DFT results

clean Ir(111), surface Ir atom (bonded to 9 Ir, and to N of the adsorbate; 0.2 Å above the adsorbate-free surface's top heavy atom) beside intact adsorbed NF3, surface coverage 0.98 nm⁻² by r2SCAN on r2SCAN+rVV10 geometries (remark: at best metastable, as a reacted form is lower) → ground-state q_Bader(Ir) 0.09 e, Bader charge on Ir in the core-hole state, including the charge of the hole -0.06 e